Simulation summary

When iron in an interstitial position in zinc blende gallium monoarsenide (uncharged, 2 unpaired e⁻) is calculated with PBEsol (partly with r2SCAN force constants) + T-matrix and Boltzmann transport (remark: the same calculation in r2SCAN missed its lab check; leaves out scattering by the defect's spin or reorientation), the κ$_{lat}$(300 K) at a defect concentration of 1×10¹⁷ cm⁻³ is 35.9 W/mK, the 300 K lattice thermal conductivity at a defect density of 1E18 cm-3 is 35.5 W/mK, the κ$_{lat}$(300 K) at a defect concentration of 1×10¹⁹ cm⁻³ is 32.4 W/mK, the lattice thermal conductivity at 300 K for a defect concentration of 1 × 10²⁰ cm⁻³ is 21.9 W/mK and the 300 K lattice thermal conductivity at a defect density of 1E21 cm-3 is 9.90 W/mK.
When F occupying the oxygen site in amorphous 2:1:3 In-Ga-Zn oxide (parent site O, CN = 3: Ga (1.78 Å), Zn (1.88 Å), Zn (1.97 Å)) is calculated with HSE06 (relaxed in HSE06) (remark: a learned potential made the glass; not checked against measurements; one site in one model), the energy of reaction of ½F$_{2}$ with the oxygen vacancy of charge 0 to give a filled site of charge +1 (Fermi level at the bottom of the conduction band, negative if energetically favourable) is -4.19 eV and the energy of reaction of ½F$_{2}$ with the oxygen vacancy of charge +2 to give a filled site of charge +1 (Fermi level at the bottom of the conduction band, negative if energetically favourable) is -4.54 eV.
When 4.5×10²⁰ cm⁻³ Sb-doped SiC (polytype 3C, F-43m, C-site dopant fraction 0.926%) (neutral dopants in a periodic supercell, undoped r2SCAN lattice parameters, without SOC) is calculated with LAK on r2SCAN geometries (remark: not checked against measurements), the impurity potential seen by electrons 0.00 eV from E$_{C}$ at a crystal momentum transfer of 1.44 Å⁻¹ (rms matrix element × V$_{cell}$) is 180 eV Å³.
We ran DFT-r2SCAN on a Ga atom (bonded to 4 O at 1.82 to 2.00 Å) in Ga$_{2}$O$_{3}$ in the amorphous phase (defect-free quenched configuration #4) (remark: such values missed their lab check; a learned potential made the glass) and found that its ⁷¹Ga quadrupole coupling C_Q (eQV_zz/h) is 25.8 MHz and its asymmetry parameter of the nuclear quadrupole interaction is 0.50.
We ran rev-vdW-DF2 on splitting of chemisorbed MoH$_{2}$ into adsorbed MoH and a hydrogen adatom on Si-terminated MoSi$_{2}$(112) with the tetragonal structure (remark: this method missed its lab check; the barrier may be too low, as DFT didn't follow the whole path) and found that its E$_{a}$ from the adsorbed reactant is 0.62 eV.
We ran HISS on the germanium self-interstitial in diamond-cubic germanium (net magnetization 0 μB (q = +2), 1 μB (q = +1)) (remark: one charge is never the lowest (negative U); one vibration describes it poorly; such values missed their lab check) and found that its mean number of phonons emitted (Huang–Rhys factor) on relaxing in charge state +2 from the charge +1 geometry is 63, its effective phonon energy ħΩ in charge state +2, along the +2/+1 configuration coordinate is 17 meV and its effective phonon energy ħΩ in charge state +1, along the +2/+1 configuration coordinate is 11 meV.
We ran PBEsol on HSE06 geometries on the vacancy–oxygen complex (V$_\text{Ga}$–O$_\text{N}$) in wurtzite gallium mononitride (charge -1, spin 1/2, about C1 symmetry, nucleus: Ga with 4 N at 1.95 to 1.96 Å, 3.49 Å from the atom with the most spin) and found that its ⁶⁹Ga quadrupolar coupling constant C$_{Q}$ is 2.24 MHz and its net unpaired spin inside the atomic Voronoi polyhedron is -0.001 electrons.
We ran HSE06 on r2SCAN geometries on a Zn atom (bonded to 4 O at 1.89 to 2.09 Å) in amorphous indium gallium zinc oxide with an atomic ratio of In:Ga:Zn = 1:3:6 (defect-free quenched configuration #3) (remark: such values missed their lab check; a learned potential made the glass) and found that its C_Q (e²qQ/h) of ⁶⁷Zn is 30.3 MHz.
We ran r2SCAN+rVV10 on the reaction MoCl5 → MoCl4* + Cl* at a full inhibitor layer of acetic acid (bound by AcOH → C2H3O2* + ½ H2; 7.6 per nm²) on clean Ru(0001) surface (1.57 nm² supercell) (remark: the inhibitors move aside, over an unknown barrier) and found that its d(Mo–Cl) of the reacting pair at the TS is 3.91 Å and its d(Cl–Ru) of the reacting pair at the TS is 3.39 Å.
When InP (F-43m) with Si on 3.7% of the P sites (7.3×10²⁰ cm⁻³) (periodic array of neutral dopants, at the undoped r2SCAN+rVV10 lattice, no spin-orbit coupling) is calculated with DFT-r2SCAN (remark: not checked against measurements), the rigid-band E$_{V}$ − E$_{F}$ of the undoped host at the same hole density is 0.196 eV and the g(E$_{F}$) of the undoped host in the rigid-band model at equal hole concentration is 5.7e+21 per eV per cm³.
When niobium incorporated on the zirconium sublattice in tetragonal zirconium oxide is calculated with DD-RSH-CAM (remark: this method missed its lab check), the maximum stable charge state is 1 e and the q$_{min}$ (lowest stable charge state) is -1 e.
When the gas-phase reaction Ti(NMe2)3(StBu) → Ti(NMe2)3(SH) + Me2C=CH2 is calculated with ωB97M(2)//PBE0-D3(BJ) (remark: not checked against measurements), the heat of reaction at 298 K (ΔH, negative if exothermic) is 67.6 kJ/mol.